First-principles data

crystal, space group, case, functional, remark, result
"H adsorbed on clean Co(0001), coverage 1.6 nm⁻²", -, "reaction 1/2 H2(g) → H(surface), 0.63 nm² supercell", rev-vdW-DF2//r²SCAN+rVV10, r2SCAN+rVV10 missed its lab check, "avg. reaction energy, zero to current coverage -0.53 eV"
(101) face of alpha-cristobalite SiO2 carrying 4.9 hydroxyls per square nanometre as single silanols, -, "N atom (in C4H12N2P; bonded to 2 C and P; one of 2 alike) of the adsorbed product of the step O-H* + P(NMe2)3 → O-P(NMe2)2* + HNMe2, adsorbed at an areal density of 0.61/nm²", HSE06 ΔSCF on r²SCAN+rVV10 geometries, not checked against measurements; the product may have lower forms, core-level N 1s binding-energy shift (relative to N bonded to 2 C and P in gaseous P(NMe2)3) 0.76 eV
transition state for diffusion of N into the Si-terminated C49-TiSi2(021) surface, -, "axes a < c < b, the most weakly bound atom of an adsorbed layer of 4.9 N atoms/nm² (4 per cell), with the others left on the surface, between its most stable site on the surface and that up to 2.37 Å deep", rev-vdW-DF2, the real surface would probably be partly covered by its own adatoms, "magnitude of the largest host-atom displacement from all N in the simulation cell 0.73 angstrom; host deformation energy E_def (per cell, all N atoms combined) 1.74 eV"
amorphous InGaZnO4, -, "Zn atom (bonded to 4 O; 3.80 Å from the defect) at an O vacancy with one H 2.2 Å away (charge -1; as H on metal; the missing O was bonded to 1 In, 1 Ga and 1 Zn; the metals nearest to the vacant site are In at 1.6 Å, Ga at 1.7 Å, Zn at 2.5 Å, Zn at 2.7 Å and Ga at 3.7 Å)", HSE06 on r²SCAN geometries, "such values missed their lab check; a learned potential made the glass; metals trap two of the electrons, and in HSE06 such forms are almost never as stable as charge +1", C_Q(⁶⁷Zn) 21.2 MHz
interstitial F beneath the mixed Ru/Si-terminated (110) surface of CsCl-type RuSi, -, "1.4 F atoms/nm², lowest-energy site 2.15–4.3 Å below the surface", RPBE on rescaled rev-vdW-DF2 geometries, the same calculation in rev-vdW-DF2 missed its lab check on pure metals, absorption energy E_abs of F referenced to HF(g) − 1/2 H2(g) (negative when exothermic) 4.55 eV; energy difference ΔE with respect to F at the surface adsorption site 5.27 eV
amorphous oxide with a metal composition of In:Ga:Zn = 4:1:1, -, "O atom (bonded to 2 In and 1 Ga; 3.09 Å from the defect) at an O vacancy with one H 4.2 Å away (charge -1; as H on metal; the missing O was bonded to 1 In and 2 Ga; the metals nearest to the vacant site are Zn at 1.7 Å, In at 1.8 Å, In at 2.3 Å, In at 2.4 Å and Ga at 3.5 Å)", HSE06 on r²SCAN geometries, "such values missed their lab check; a learned potential made the glass; metals trap two of the electrons, and in HSE06 such forms are almost never as stable as charge +1", C_Q (e²qQ/h) of ¹⁷O 3.85 MHz
ALD surface step Rh(CH2CHCH2)3* + O* → Rh(CH2CHCH2)2* + CH2CH(CH2)O* on Rh(211) with 7.9 nm⁻² of preadsorbed O, -, supercell area of 1.78 nm², harmonic transition-state theory on RPBE//rev-vdW-DF2, "the layer rearranges into a higher form than its reference, and a lower one may exist; the barrier may be far too high, as the path may not begin at the reactant's lowest pose; the surface itself rearranges; only an estimate, as no saddle converged; may be too fast, as any rise to the separated fragments isn't counted", "common logarithm of the rate constant of the forward reaction in s⁻¹ per site, at 200 °C and unit coverages -9.9; common logarithm of the rate constant of the forward reaction in s⁻¹ per site, at 300 °C and unit coverages -5.7; common logarithm of the rate constant of the forward reaction in s⁻¹ per site, at 400 °C and unit coverages -2.7"
"initially bare Al(111), then modified (added H: 1.2 per nm²)", -, "recoil ejection of AlH from the surface, kick along the outward normal to the group AlH as a whole, which has 9 Al-Al and 2 H-Al bonds to the surface and whose Al lies 0.86 Å below the highest atom, 0.83 nm² cell at 0 K, one trajectory after a recoil of 4.734 eV, the departing fragment being the kicked atoms with any ligands that hung on them, less any that have broken away", r²SCAN molecular dynamics, -, total on-site magnetic moment of the departing fragment's atoms at 9.24 fs 0.00 μ_B; total on-site magnetic moment of the departing fragment's atoms at 19.11 fs 0.00 μ_B; total on-site magnetic moment of the departing fragment's atoms at 29.6 fs 0.00 μ_B; total on-site magnetic moment of the departing fragment's atoms at 40.8 fs 0.00 μ_B; total on-site magnetic moment of the departing fragment's atoms at 52.83 fs 0.00 μ_B; total on-site magnetic moment of the departing fragment's atoms at 65.39 fs 0.00 μ_B
otherwise unpassivated InAs(110) surface, -, "reaction H* + H* → H2(g) (recombinative desorption) at two bonded surface atoms (In-H and As-H), 1.57 nm² supercell", rev-vdW-DF2//r²SCAN+rVV10, not checked against measurements, "ΔE to the non-interacting products (reaction energy) -0.21 eV; E_rxn, adsorbed final state, no desorption -0.27 eV; E_des of the gaseous product 0.06 eV"
vacant oxygen site near the boundary between the Al2O3 overlayer and arsenic-terminated In0.5Ga0.5As(001), -, "a-Al2O3 region, 5.2 Å from interface 1 (top face of As-terminated In0.5Ga0.5As(001) facing Al2O3)", TASK, one site in one model; shallow levels aren't counted; a lower structure may be missing, thermodynamically stable charge state for EF at the In0.5Ga0.5As valence band maximum 2 e; stable charge q at the In0.5Ga0.5As conduction-band edge Fermi level position 0.00 e
Ni3Si, Pm-3m, "Hf diffusing by the vacancy mechanism, Hf_Ni + V_Ni start, lowest-energy pair with Hf on the Si site, rich limits from the elemental phases or spontaneous vacancy formation, competing phases ignored", optB86b-vdW on r²SCAN geometries, the same calculation in r2SCAN missed its lab check; an upper bound; diffusion in real samples may be far faster, Q with thermal equilibrium vacancies (Ni-rich limit) 2.17 eV; Q with thermal equilibrium vacancies (Si-rich limit) 1.57 eV
gaseous W(NHSi(OSiH3)3)Cl4, -, -, ωB97X-D3(BJ), -, dipole moment 1.34 D
a-GaZnO (Ga:Zn = 1:5), -, "Zn atom (bonded to 3 O and 1 H; to 4 O without the defect; 1.70 Å from the defect) at an O vacancy holding one H (charge -1; as H on metal; the missing O was bonded to 4 Zn; nearest metals Zn at 1.6 Å, Zn at 1.8 Å, Zn at 2.1 Å, Zn at 2.3 Å and Zn at 3.1 Å)", HSE06 on r²SCAN geometries, "such values missed their lab check; a learned potential made the glass; it may ionize in a larger cell; metals trap two of the electrons, and in HSE06 such forms are almost never as stable as charge +1", C_Q(⁶⁷Zn) 22.8 MHz
gas-phase dissociation LaCp2(SH)⁻ → LaCp2⁻ + SH, -, -, ωB97M-V//ωB97X-D3(BJ), not checked against measurements; a ground state's spin is unsure; spin-contaminated, fragmentation energy at 0 K 4.26 eV
the reaction AlH3(N(CH3)3)* → AlH3* + N(CH3)3* on Mo(110) precovered with 2.9 (CH3)3CN per nm², -, 1.75 nm² cell, optB88-vdW//rev-vdW-DF2, "the same calculation in rev-vdW-DF2 missed its lab check on clean surfaces' barriers; the clean surface was searched harder than the layer; only an estimate, as no saddle converged; the clean surface's cell may differ in width", "ETS(covered) − ETS(clean), both relative to the gas phase 0.69 eV"
Ge(110) with one F on each top Ge atom, -, "etch step (*Ge)(*GeF)GeF2 + Cl(g) → (*Ge)GeClF2 + *GeF• (Cl• breaking the Ge-Ge chain bond; once the site has reacted with 1 F2), 1.36 nm² supercell", HSE06-D3(BJ)//r²SCAN+rVV10, not checked against measurements; without the halogen atom's spin-orbit coupling, E(product) − E(separated reactants) -1.80 eV
uncovered monoclinic ZrO2 (001), -, "etch step PF3(g) → F (on 2 Zr) + PF2 (on 1 O and 1 Zr), with the surface's Zr-O parted (PF3 breaking its P-F bond), 1.07 nm² supercell", HSE06-D3(BJ)//r²SCAN+rVV10, "not checked against measurements; the surface is metastable, as it has a lower form", energy of adsorption before the reaction step (negative if bound) -0.75 eV; E(product) − E(separated reactants) -3.21 eV
amorphous oxide with a metal composition of In:Ga:Zn = 2:1:2, -, "O atom (bonded to 1 In, 1 Ga and 2 Zn; 2.52 Å from the defect) at interstitial H (charge -1; as H on metal; nearest metals Ga at 1.6 Å, Ga at 1.9 Å, Zn at 3.1 Å, In at 3.1 Å and Ga at 3.4 Å)", LAK on r²SCAN geometries, such values missed their lab check; a learned potential made the glass; usually not the lowest form at this charge; includes a lasting rearrangement of the glass, C_Q (e²qQ/h) of ¹⁷O 3.93 MHz
gaseous SnCl3(NMe2), -, name: trichloro(dimethylamido)tin, binary-encounter-Bethe (BEB) theory on G0W0 levels//ωB97X-D3(BJ), not checked against measurements, electron ionization (EI) cross-section peak energy 70 eV
P at the Σ13 (431)[-111] symmetric tilt grain boundary in fcc Cu, -, "substituting for Cu, 1.02 solute atoms per nm²", r2SCAN, -, d_min(P-Cu) 2.23 angstrom; Q_Bader of solute P -0.57 e; expansion normal to the boundary relative to the clean boundary 0.01 angstrom
clean RuO2(110) surface, -, "recoil ejection of O from the surface, one trajectory with 6.021 eV imparted along the outward normal to the topmost atom, O, held to the surface by 2 O-Ru bonds, 1.18 nm² surface cell at 0 K", r²SCAN molecular dynamics, -, surface-normal KE of O (t = 6.6 fs) 4.51 eV; surface-normal KE of O (t = 14.87 fs) 2.53 eV; surface-normal KE of O (t = 26.24 fs) 1.21 eV; surface-normal KE of O (t = 39.36 fs) 0.71 eV; surface-normal KE of O (t = 60.36 fs) 0.43 eV
cubic Y2O3, Ia-3, "point defect Fe_Y, Y site, CN = 6 (O), d_avg = 2.28 Å, M = 5 μB (q = 0), 4 μB (q = -1)", DD-r²SCAN, the host also self-traps holes; such values missed their lab check, full width at half maximum of the emission band at 0 K for hole capture at charge -1 0.62 eV
CH3OH* dissociating to CH3* + OH* on Ir(211) carrying 1.6 preadsorbed (Cp) per square nanometre, -, supercell area of 1.82 nm², rev-vdW-DF2, not checked against measurements, "reaction energy E_rxn, non-interacting separate adsorbates -1.08 eV"
interstitial O near SiO2-covered polar faces of Al0.25Ga0.75N, -, "2.4 Å into the Al0.25Ga0.75N from interface 2, the N face, (000-1), of Al0.25Ga0.75N against SiO2, bonded to 2 Al + 2 Ga at charge +2, bonded to 2 Al + 1 Ga at charge -2", HSE06, one site in one model; includes a wider rearrangement of the stack; not converged with the cell's size; an unsure charge correction; this method missed its lab check, "Et − Ev (0/-2), Al0.25Ga0.75N 2.46 eV; trap depth below the Al0.25Ga0.75N conduction band edge, 0/-2 transition 1.26 eV; E(0/-2) − EV, with EV of amorphous SiO2 3.36 eV; conduction band minimum of amorphous SiO2 minus the (0/-2) charge transition level 4.11 eV"
B-Nb2O5, C2/c, "point defect Cl_O, site 8f (2 × Nb, mean bond length 1.94 Å)", HSE06, the host's gap is unsure; this method missed its lab check, donor ionization energy (+/0) 0.49 eV
reaction Ni(CH2CHCH2)(Cp)* → Ni(CH2CHCH2)* + (Cp)* on Al/Ni-terminated NiAl(110) precovered with 3.0 (Cp) per nm², -, supercell area of 1.64 nm², harmonic transition-state theory on r²SCAN+rVV10//rev-vdW-DF2, "the same calculation in rev-vdW-DF2 missed its lab check on clean surfaces' barriers; the barrier may be too high, as the path starts above the reactants' lowest state; DFT didn't follow the whole path; may be too fast, as any rise to the separated fragments isn't counted", "log10 of the forward rate constant in s⁻¹ at 200 °C -9.6; log10 of the forward rate constant in s⁻¹ at 300 °C -5.8; log10 of the forward rate constant in s⁻¹ at 400 °C -3.1; log₁₀ of the reaction probability per gas-surface collision at 300 °C, without blocking by the layer -18.2"
gaseous Al(OEt), -, name: ethoxoaluminium, G0W0@ωB97X-D3(BJ)//ωB97X-D3(BJ), not checked against measurements, "IE of occupied level 8, numbered from the top with degenerate levels merged 20.6 eV; IE of occupied level 9, numbered from the top with degenerate levels merged 24.1 eV; IE of occupied level 10, numbered from the top with degenerate levels merged 30.4 eV"
bare α-Al2O3(1-102), -, "etch step PF3(g) → F (on 1 Al) + PF2 (on 2 Al and 1 O) (PF3 breaking its P-F bond), 1.22 nm² cell", r²SCAN+rVV10, the path starts from an adduct; the saddle covers only a later part of the step, zero-point correction to the activation barrier (from the start of the path) 0.00 eV
zinc-blende GaAs, F-43m, "interstitial Pt, neutral, 1e20 defects/cm³", HSE06 (partly with r²SCAN force constants) + T-matrix and Boltzmann transport, "the same calculation in r2SCAN missed its lab check; rough, as an atom is too loosely held to be harmonic", "thermal conductivity (lattice part, 200 K) 22.8 W/m·K; thermal conductivity (lattice part, 400 K) 15.0 W/m·K; thermal conductivity (lattice part, 600 K) 11.3 W/m·K"
NbP, I41md, "free-standing 1.09 nm thick (112) film, 10 atomic layers, unlike faces with the top one Nb-terminated, with 3.4 F atoms/nm² adsorbed in an ordered layer on the top face, 300 K, current along [1-10]", r2SCAN, "not checked against measurements; magnetic here, unlike the bulk, perhaps spuriously; functionals differ widely on its moments", ballistic electrical conductance per unit width with a rigid -0.2 eV shift of the Fermi level 1.46 G₀/nm; ballistic electrical conductance per unit width with a rigid -0.1 eV shift of the Fermi level 1.94 G₀/nm; ballistic electrical conductance per unit width with a rigid +0.1 eV shift of the Fermi level 2.86 G₀/nm; ballistic electrical conductance per unit width with a rigid +0.2 eV shift of the Fermi level 3.38 G₀/nm
2H-AlN, -, "nearest-neighbor Li_Al–Sc_Al pair, charge 0, spin 1, about Cs symmetry, nucleus: N with 2 Al at 1.83 Å, 1 Li at 1.96 Å and 1 Sc at 2.02 Å, 3.17 Å from the atom with the most spin", HSE06, -, isotropic part of the nitrogen-14 hyperfine tensor 6.08 MHz; ¹⁴N dipolar HFCC A_dip (A∥ = A_iso + 2A_dip) 3.87 MHz; quadrupolar coupling constant CQ for nitrogen-14 -1.43 MHz; η_EFG 0.78; integrated spin magnetization in the atom's Voronoi volume 0.176 electrons; s contribution to the site's PAW-sphere spin magnetisation 0.007 electrons
a-InGaO (In:Ga = 1:5), -, "O atom (bonded to 1 In and 2 Ga; 2.95 Å from the defect) at an O vacancy (charge 0; the missing O was bonded to 1 In and 2 Ga; nearest metals In at 1.4 Å, Ga at 1.5 Å, Ga at 2.5 Å, In at 3.4 Å and Ga at 3.6 Å)", r2SCAN, not checked against measurements; a learned potential made the glass; with the core hole its sign may differ, "O 1s binding energy shift in the initial-state approximation, relative to the O mean in the pristine film 0.25 eV; O 1s binding energy shift in the initial-state approximation, relative to the same atom without the defect 0.00 eV"